At the MACE-MPA-0 (machine-learned potential) level, ordered Mg0.75Zn0.25Ga (space group Immm, No. 71) (remark: without LO-TO splitting) shows a highest optical phonon frequency at Γ of 218 cm^-1.